Task: estimate the PBEsol result for Rb4SiCN4 in C2/m, No. 12.
Answer: mean electron mass 0.60 m_e

Task: estimate the LDA result for Mg2HgN2 in C2/m, No. 12.
Answer: mean electron mass 0.26 m_e

Q: What does mBJ give for YScAs2O8 in I-4m2, No. 119?
A: The mean electron mass is 0.92 m_e.

Q: What does r2SCAN give for MgCrO4 in P2_1/c, No. 14?
A: The mean electron mass is 4.27 m_e.

Task: estimate the BEEF-vdW result for CsNaMg2P2 in P4mm, No. 99.
Answer: mean electron mass 0.19 m_e

Q: What does LDA give for Mg3BN3 in P4/mmm, No. 123 (remark: doubtful: the gap is so narrow that the bands may be inverted)?
A: The mean electron mass is 0.27 m_e.

Task: estimate the PBEsol result for GePtS3Se in C2/m, No. 12.
Answer: mean electron mass 0.35 m_e

Q: What does vdW-DF2 give for Mg4MnSe2Te3 in Imm2, No. 44 (remark: not the ground state)?
A: The mean electron mass is 8.52 m_e.

Q: What does r2SCAN give for Ca2H2O2ClBr in P3m1, No. 156?
A: The mean electron mass is 0.40 m_e.

Task: estimate the HSE06 result for K2CaCd2Te4 in C2/m, No. 12.
Answer: mean electron mass 0.23 m_e

Q: What does PBEsol give for ScSbO4 in P2/c?
A: The mean electron mass is 0.49 m_e.

Task: estimate the LAK result for NbV2Mn3Al6 in Imm2, No. 44.
Answer: mean electron mass 0.58 m_e

Task: estimate the TM result for Mg3AsClI2 in Pm, No. 6.
Answer: mean electron mass 0.28 m_e

Q: What does r2SCAN give for Al4AsBi3 in Pmm2, No. 25 (remark: doubtful: the gap is so narrow that the bands may be inverted)?
A: The mean electron mass is 0.03 m_e.

Q: What does SCAN+rVV10 give for Rb4OBrI in I4mm?
A: The mean electron mass is 0.37 m_e.

Task: estimate the PBEsol result for CsLiCdTeSe in C222_1, No. 20.
Answer: mean electron mass 0.18 m_e

Q: What does WC give for TlNbO4 in P2/c?
A: The mean electron mass is 0.88 m_e.

Task: estimate the LDA+U result for KMgVO4 in Cmcm, No. 63 (remark: doubtful).
Answer: mean electron mass 5.14 m_e

Q: What does PBEsol give for In2S2Se in I4_1md, No. 109?
A: The mean electron mass is 0.25 m_e.

Q: What does LDA give for ZnMoN2 in P63/mmc (remark: doubtful: the gap is so narrow that the bands may be inverted)?
A: The mean electron mass is 0.50 m_e.

Task: estimate the TASK result for InTaF6 in Fm-3m (remark: doubtful).
Answer: mean electron mass 8.31 m_e

Q: What does TM give for Ga5Al3Sb7As in Pm, No. 6 (remark: doubtful)?
A: The mean electron mass is 0.06 m_e.

Task: estimate the rVV10 result for Hf2S4BrCl3 in P1 (remark: doubtful).
Answer: mean electron mass 2.72 m_e

Q: What does r²SCAN+rVV10 give for Mg2Ga3AlO8 in R3m, No. 160?
A: The mean electron mass is 0.31 m_e.